{"formula": "Ba2MgBi2", "sg": "Cmc21", "xc": "r2SCAN+rVV10 and r2SCAN", "ν of the strongest IR band [1/cm]": 218, "intensity of the strongest infrared line [km/mol]": 190, "IR intensity summed over all modes [km/mol]": 885, "maximum polar LO phonon wavenumber [1/cm]": 229}
{"formula": "holmium ferrite", "sg": "Pnma", "xc": "r2SCAN+U and HSE06", "ν of the strongest IR band [1/cm]": 322, "intensity of the strongest infrared line [km/mol]": 952, "IR intensity summed over all modes [km/mol]": 4913, "maximum polar LO phonon wavenumber [1/cm]": 671}
{"formula": "Na2SO4", "sg": "Cmcm", "xc": "DFT (r2SCAN)", "ν of the strongest IR band [1/cm]": 1137, "intensity of the strongest infrared line [km/mol]": 740, "IR intensity summed over all modes [km/mol]": 2866, "maximum polar LO phonon wavenumber [1/cm]": 1224}
{"formula": "K3VO3S", "sg": "P21/m", "xc": "DFT (r2SCAN)", "ν of the strongest IR band [1/cm]": 843, "intensity of the strongest infrared line [km/mol]": 800, "IR intensity summed over all modes [km/mol]": 2950, "maximum polar LO phonon wavenumber [1/cm]": 926}
{"formula": "Cr3KO8", "sg": "C2/m", "xc": "r2SCAN+U and HSE06", "ν of the strongest IR band [1/cm]": 824, "intensity of the strongest infrared line [km/mol]": 3563, "IR intensity summed over all modes [km/mol]": 9704, "maximum polar LO phonon wavenumber [1/cm]": 1046}
{"formula": "lead chlorobromide", "sg": "Pnma", "xc": "r2SCAN+rVV10 and r2SCAN", "ν of the strongest IR band [1/cm]": 49, "intensity of the strongest infrared line [km/mol]": 168, "IR intensity summed over all modes [km/mol]": 657, "maximum polar LO phonon wavenumber [1/cm]": 210}
{"formula": "GeSi", "sg": "P-6m2", "xc": "DFT (r2SCAN)", "ν of the strongest IR band [1/cm]": 309, "intensity of the strongest infrared line [km/mol]": 0.63, "IR intensity summed over all modes [km/mol]": 0.93, "maximum polar LO phonon wavenumber [1/cm]": 396}
{"formula": "2H epsilon-gallium(II) selenide", "xc": "r2SCAN+rVV10 and r2SCAN", "ν of the strongest IR band [1/cm]": 213, "intensity of the strongest infrared line [km/mol]": 225, "IR intensity summed over all modes [km/mol]": 282, "maximum polar LO phonon wavenumber [1/cm]": 252}
{"formula": "CuGaSSe", "sg": "Cc", "xc": "DFT (r2SCAN)", "ν of the strongest IR band [1/cm]": 340, "intensity of the strongest infrared line [km/mol]": 215, "IR intensity summed over all modes [km/mol]": 820, "maximum polar LO phonon wavenumber [1/cm]": 367}
{"formula": "lead tetragermanate", "sg": "C2", "xc": "DFT (r2SCAN)", "ν of the strongest IR band [1/cm]": 761, "intensity of the strongest infrared line [km/mol]": 1459, "IR intensity summed over all modes [km/mol]": 10108, "maximum polar LO phonon wavenumber [1/cm]": 947}
{"formula": "AgLaSSe", "sg": "R-3m", "xc": "r2SCAN+rVV10 and r2SCAN", "ν of the strongest IR band [1/cm]": 246, "intensity of the strongest infrared line [km/mol]": 723, "IR intensity summed over all modes [km/mol]": 1436, "maximum polar LO phonon wavenumber [1/cm]": 298}
{"formula": "InN3Sr3", "sg": "P6_3/m", "xc": "DFT (r2SCAN)", "ν of the strongest IR band [1/cm]": 289, "intensity of the strongest infrared line [km/mol]": 2723, "IR intensity summed over all modes [km/mol]": 5990, "maximum polar LO phonon wavenumber [1/cm]": 569}
{"formula": "Th(SO4)(OH)2", "sg": "Pnma", "xc": "DFT (r2SCAN)", "ν of the strongest IR band [1/cm]": 1087, "intensity of the strongest infrared line [km/mol]": 1310, "IR intensity summed over all modes [km/mol]": 7902, "maximum polar LO phonon wavenumber [1/cm]": 3737}
{"formula": "Ba2BrInO3", "sg": "P4/nmm", "xc": "DFT (r2SCAN)", "ν of the strongest IR band [1/cm]": 247, "intensity of the strongest infrared line [km/mol]": 1155, "IR intensity summed over all modes [km/mol]": 3822, "maximum polar LO phonon wavenumber [1/cm]": 619}
{"formula": "O12P2STaY", "sg": "Cc", "xc": "DFT (r2SCAN)", "ν of the strongest IR band [1/cm]": 831, "intensity of the strongest infrared line [km/mol]": 2411, "IR intensity summed over all modes [km/mol]": 20008, "maximum polar LO phonon wavenumber [1/cm]": 1335}
{"formula": "CaMg3O12Si4", "sg": "C2", "xc": "DFT (r2SCAN)", "ν of the strongest IR band [1/cm]": 902, "intensity of the strongest infrared line [km/mol]": 2037, "IR intensity summed over all modes [km/mol]": 13818, "maximum polar LO phonon wavenumber [1/cm]": 1125}